PdFeOTe [P4/nmm], -1% uniaxial strain along [110]
functional: MACE-MPA-0 (machine-learned potential)
remark: doubtful: this method may have relaxed the cell to another structure than the given one
atomic volume: 17 Å3/atom